Computed values

Task: estimate the r2SCAN meta-GGA result for Ir6Sc2B [Fm-3m].
Answer: D_calc 16.20 g/cm³, energy above the lowest-energy combination of other phases -116 meV atom⁻¹, crystal binding energy relative to isolated atoms 7.16 eV/atom and Fermi-level density of states 0.39 per eV per atom

Q: What does r2SCAN meta-GGA give for Zn3MgSe4 [I-42m]?
A: The D_calc is 4.72 g/cm³, the energy above the lowest-energy combination of other phases is 11 meV atom⁻¹ and the crystal binding energy relative to isolated atoms is 3.02 eV/atom.

Q: What does r²SCAN+rVV10 give for CrSbO4 [Cmmm]?
A: The D_calc is 6.15 g/cm³, the energy above the lowest-energy combination of other phases is 10 meV atom⁻¹ and the crystal binding energy relative to isolated atoms is 5.00 eV/atom.

Q: What does r2SCAN meta-GGA give for Ba2LuBeO6B [Cm]?
A: The D_calc is 6.20 g/cm³, the energy above the lowest-energy combination of other phases is 5 meV atom⁻¹ and the crystal binding energy relative to isolated atoms is 6.41 eV/atom.

Task: estimate the r2SCAN meta-GGA result for NaSi2BO6 [C2].
Answer: D_calc 2.62 g/cm³ and crystal binding energy relative to isolated atoms 6.14 eV/atom

Task: estimate the r2SCAN meta-GGA result for Ir2ThGe2 [I4/mmm].
Answer: D_calc 13.91 g/cm³, energy above the lowest-energy combination of other phases 81 meV atom⁻¹, crystal binding energy relative to isolated atoms 6.39 eV/atom and Fermi-level density of states 0.39 per eV per atom

Q: What does r2SCAN meta-GGA give for In2LiSbO6 [Pmn21]?
A: The D_calc is 6.18 g/cm³, the energy above the lowest-energy combination of other phases is -13 meV atom⁻¹ and the crystal binding energy relative to isolated atoms is 4.46 eV/atom.

Q: What does r2SCAN meta-GGA give for Al6Ga2Fe4Gd [Immm]?
A: The D_calc is 5.93 g/cm³, the energy above the lowest-energy combination of other phases is 20 meV atom⁻¹, the crystal binding energy relative to isolated atoms is 4.18 eV/atom and the Fermi-level density of states is 0.49 per eV per atom.

Q: What does r2SCAN meta-GGA give for HgRb2Cl4 [I4/mmm]?
A: The D_calc is 3.71 g/cm³ and the crystal binding energy relative to isolated atoms is 2.65 eV/atom.

Task: estimate the r²SCAN+rVV10 result for TaKS3 [P63mc].
Answer: D_calc 4.24 g/cm³, energy above the lowest-energy combination of other phases 20 meV atom⁻¹ and crystal binding energy relative to isolated atoms 4.97 eV/atom

Task: estimate the DFT (PBE) result for CuKTe [P63/mmc].
Answer: D_calc 4.30 g/cm³ and crystal binding energy relative to isolated atoms 2.87 eV/atom

Q: What does r²SCAN+rVV10 give for Fe4Cu2Tl4O9 [P-1]?
A: The D_calc is 7.13 g/cm³, the energy above the lowest-energy combination of other phases is 10 meV atom⁻¹ and the crystal binding energy relative to isolated atoms is 4.52 eV/atom.

Task: estimate the r²SCAN+rVV10 result for PbTl2Te2 [Cm].
Answer: D_calc 8.62 g/cm³ and crystal binding energy relative to isolated atoms 2.94 eV/atom

Task: estimate the r²SCAN+rVV10 result for rubidium telluride (Rb2Te) [Fddd].
Answer: D_calc 4.00 g/cm³, energy above the lowest-energy combination of other phases 106 meV atom⁻¹ and crystal binding energy relative to isolated atoms 2.48 eV/atom
Experiment gives Rb2Te (phase not stated) a density of 3.62 g/cm³ (pycnometric).

Q: What does r2SCAN meta-GGA give for Co3ScB2 [P6/mmm]?
A: The D_calc is 6.68 g/cm³, the energy above the lowest-energy combination of other phases is 9 meV atom⁻¹, the crystal binding energy relative to isolated atoms is 5.56 eV/atom and the Fermi-level density of states is 0.35 per eV per atom.

Q: What does r2SCAN meta-GGA give for Lu2Sn2O7 [Fd-3m]?
A: The D_calc is 8.50 g/cm³, the energy above the lowest-energy combination of other phases is -18 meV atom⁻¹ and the crystal binding energy relative to isolated atoms is 5.98 eV/atom.

Q: What does vdW-DF-cx give for NbAgCl6 [R3]?
A: The D_calc is 3.39 g/cm³ and the energy above the lowest-energy combination of other phases is 11 meV atom⁻¹.

Q: What does r²SCAN+rVV10 give for Bi2MnTi4 [I4/mcm]?
A: The D_calc is 7.99 g/cm³, the energy above the lowest-energy combination of other phases is -95 meV atom⁻¹, the crystal binding energy relative to isolated atoms is 4.34 eV/atom and the Fermi-level density of states is 0.40 per eV per atom.

Q: What does r2SCAN meta-GGA give for Pt2Mo-type VNi2 [Immm]?
A: The D_calc is 8.39 g/cm³, the energy above the lowest-energy combination of other phases is -10 meV atom⁻¹, the crystal binding energy relative to isolated atoms is 4.88 eV/atom and the Fermi-level density of states is 0.82 per eV per atom.

Task: estimate the r2SCAN meta-GGA result for LaLi2As [Cmcm].
Answer: D_calc 3.45 g/cm³, energy above the lowest-energy combination of other phases 144 meV atom⁻¹, crystal binding energy relative to isolated atoms 3.27 eV/atom and Fermi-level density of states 0.30 per eV per atom

Task: estimate the r²SCAN+rVV10 result for NaN3 [C2/m].
Answer: D_calc 2.00 g/cm³, energy above the lowest-energy combination of other phases -17 meV atom⁻¹ and crystal binding energy relative to isolated atoms 4.05 eV/atom
Measurements on NaN3 (hexagonal, R-3m) find a density of 1.846 g/cm³ (293 K).

Q: What does DFT (PBE) give for InNb2TiB4 [P-6m2]?
A: The D_calc is 6.95 g/cm³, the energy above the lowest-energy combination of other phases is 63 meV atom⁻¹, the crystal binding energy relative to isolated atoms is 6.56 eV/atom and the Fermi-level density of states is 0.28 per eV per atom.

Task: estimate the r2SCAN meta-GGA result for Bi2CrTi4Li [I4/mcm].
Answer: D_calc 7.34 g/cm³, energy above the lowest-energy combination of other phases 9 meV atom⁻¹, crystal binding energy relative to isolated atoms 3.81 eV/atom and Fermi-level density of states 0.29 per eV per atom

Q: What does r²SCAN+rVV10 give for aragonite-type AmBO3?
A: The D_calc is 8.75 g/cm³, the energy above the lowest-energy combination of other phases is 18 meV atom⁻¹ and the crystal binding energy relative to isolated atoms is 6.57 eV/atom.

Task: estimate the r2SCAN meta-GGA result for Sr2AlPaO6 [I4/m].
Answer: D_calc 6.60 g/cm³ and crystal binding energy relative to isolated atoms 6.53 eV/atom

Task: estimate the BEEF-vdW result for L12 trinickel aluminide.
Answer: D_calc 7.31 g/cm³ and Fermi-level density of states 0.82 per eV per atom
In the lab, Ni3Al (Pm-3m) shows a density of 7.5 g/cm³.

Q: What does r2SCAN meta-GGA give for 9R-barium germanate?
A: The D_calc is 6.53 g/cm³.
In experiments on BaGeO3 (hexagonal), the density is 4.73 g/cm³.

Task: estimate the r²SCAN+rVV10 result for InBr3 [C2/m].
Answer: D_calc 4.76 g/cm³ and crystal binding energy relative to isolated atoms 2.78 eV/atom
When it is measured, the density is 4.75 g/cm³ and the cohesive energy is 2.59 eV per atom (heats of formation).

Task: estimate the r²SCAN+rVV10 result for Cu2InAlTe4 [I-4].
Answer: D_calc 5.70 g/cm³, energy above the lowest-energy combination of other phases 3 meV atom⁻¹ and crystal binding energy relative to isolated atoms 3.45 eV/atom

Q: What does DFT-LDA give for LiNi2Si [Fm-3m]?
A: The D_calc is 6.37 g/cm³ and the Fermi-level density of states is 0.52 per eV per atom.

Q: What does r2SCAN meta-GGA give for HfNaRbF6 [Cmcm]?
A: The D_calc is 4.42 g/cm³ and the crystal binding energy relative to isolated atoms is 5.14 eV/atom.

Task: estimate the r2SCAN meta-GGA result for A15 Nb3Si.
Answer: D_calc 7.69 g/cm³, energy above the lowest-energy combination of other phases 85 meV atom⁻¹, crystal binding energy relative to isolated atoms 6.40 eV/atom and Fermi-level density of states 1.30 per eV per atom
As measured, Nb3Si (hexagonal) has a density of 7.8 g/cm³.